We ran HSEsol on a Ge_Sn center in AuSnSrZn₂ (I4mm, #107) (20% Ge substitution) and found that its density of states within about 0.4 eV of the Fermi level is 0.285 states/eV per atom.
When a Cd_Cu center in CuIrMg₂O₆ (R3, #146) (substitution level 1/4) is calculated with r²SCAN+rVV10, the density of states within about 0.4 eV of the Fermi level is 0.566 states/eV per atom.
We ran HSE06 on NbScSi (P4/nmm, #129) and found that its density of states within about 0.4 eV of the Fermi level is 0.632 states/eV per atom.
When AlInTe₃ (R3m, #160) is calculated with HSE12 (remark: doubtful: the result may have an error that comes from the set-up or the analysis), the density of states within about 0.4 eV of the Fermi level is 0.167 states/eV per atom.
When a Va_In[0] center (site 6 of 6) in Ga₂In₉Sn (Pmmm, #47) (24-site supercell) is calculated with PBEsol, the density of states within about 0.4 eV of the Fermi level is 0.454 states/eV per atom.
We ran r2SCAN on a P_C center (site 3 of 3) in C₃Hf₃N₂Zr₂ (Cm, #8) (substitution level 1/9) and found that its density of states within about 0.4 eV of the Fermi level is 0.227 states/eV per atom.
When a Cd_Mg center in AlMg₂Pd₅ (Pbam, #55) (substitution level 1/8) is calculated with r2SCAN, the density of states within about 0.4 eV of the Fermi level is 0.230 states/eV per atom.
When a Sc_Ge center in beta-Ge₂Mo (substitution level 1/18) is calculated with HSE06, the density of states within about 0.4 eV of the Fermi level is 0.224 states/eV per atom.
We ran optB88-vdW on a Te_Nb[0] center in NbTe₄Zr (P-3m1, #164) (24-site supercell) and found that its density of states within about 0.4 eV of the Fermi level is 0.535 states/eV per atom.
We ran PBEsol on a Ge_Si center in Li₄Pt₃Si (R32, #155) (substitution level 1/4) and found that its density of states within about 0.4 eV of the Fermi level is 0.258 states/eV per atom.
When an Inᵢ[0] center in Ag₁₂CuIn₃ (P4/mmm, #123) (32-site supercell) is calculated with r2SCAN, the density of states within about 0.4 eV of the Fermi level is 0.275 states/eV per atom.
When Co substituting for Ir in Ti6IrPd (Pm-3) (1 in 4) is calculated with SG4, the density of states within about 0.4 eV of the Fermi level is 1.363 states/eV per atom.
We ran r2SCAN on NbPt₆Ta (Pmm2, #25) and found that its density of states within about 0.4 eV of the Fermi level is 0.527 states/eV per atom and its energy of mixing from TaPt3 and NbPt3 in the Pmmn structure is -0.111 meV/atom.
We ran PBEsol on a Mn_Sb center in CuSbSe (P2₁3, #198) (substitution level 1/8) and found that its density of states within about 0.4 eV of the Fermi level is 0.397 states/eV per atom, its spin polarisation near the Fermi level is -6.18 %, its net spin moment of the cell is 4.637 μB and its largest spin moment on one atom is 4.241 μB.
We ran r2SCAN on AlTi (I4₁/amd, #141) and found that its density of states within about 0.4 eV of the Fermi level is 0.642 states/eV per atom.
When In₃O₂Y₉ (P-3m1, #164) is calculated with MS1, the density of states within about 0.4 eV of the Fermi level is 0.787 states/eV per atom.
When a neutral Hf vacancy (next to 3 S) in Hf3S3Se2Te (P3m1) (36-atom cell) is calculated with rVV10, the density of states within about 0.4 eV of the Fermi level is 0.168 states/eV per atom.
When a neutral Mn-on-Pt antisite (site 4 of 5) in HfMn3Pt12 (P4/mmm) (32-atom cell) is calculated with r²SCAN+rVV10, the density of states within about 0.4 eV of the Fermi level is 0.571 states/eV per atom, the spin polarisation near the Fermi level is 19.95 %, the net spin moment of the cell is 32.45 μB and the largest spin moment on one atom is 4.187 μB.
When an Ag_Mg center in Bi₃Mg₄ (I-43d, #220) (6.25% Ag substitution) is calculated with BLYP, the density of states within about 0.4 eV of the Fermi level is 0.313 states/eV per atom.
We ran OFR2 on Ca₆SnZn₅ (Immm, #71) and found that its density of states within about 0.4 eV of the Fermi level is 0.557 states/eV per atom.
When Zn substituting for In in Ba9In4N (P-1) (1 in 8) is calculated with PBEsol, the density of states within about 0.4 eV of the Fermi level is 0.979 states/eV per atom.
We ran rev-vdW-DF2 on TaTiW (P3m1, #156) and found that its density of states within about 0.4 eV of the Fermi level is 1.160 states/eV per atom.
We ran v2-sregTM on Ag₄AsSb₃Se₈ (R-3m, #166) and found that its density of states within about 0.4 eV of the Fermi level is 0.153 states/eV per atom.
We ran HISS on an Yᵢ[0] center in Ca₂PtSrY (P4/mmm, #123) (30-site supercell) (remark: doubtful: the cell, or its vacuum, may be too small for this result) and found that its density of states within about 0.4 eV of the Fermi level is 0.794 states/eV per atom.